Calculated properties

| formula | system | functional | result |
|---|---|---|---|
| the fourth transition state in the aqueous cleavage of the Si-O bond of SiF3-OSi(OH)3 (a cluster model of SiO2) by water (helped by H2PO4⁻) | 3 further explicit waters, etchant at 1 mol/L, associative path; at this point: Si-O breaks | B3LYP-D4/C-PCM | Si–O(leaving group) distance 2.180 Å; absolute value of the imaginary frequency 137 cm-1 |
| first transition state in the aqueous cleavage of the Si-O bond of Si(OSiH3)(OH)2-OSiH3 (a cluster model of SiO2) by HF with acetic acid | 3 further explicit waters, etchant at 1 mol/L, its parts already together, associative path; at this point: Si-F forms | B3LYP-D4/C-PCM | Si–O(leaving group) distance 1.633 Å; absolute value of the imaginary frequency 144 cm-1; interatomic distance r(Si-F) for the developing bond 2.234 Å; angle between the incoming and leaving groups at the reaction center 82 deg |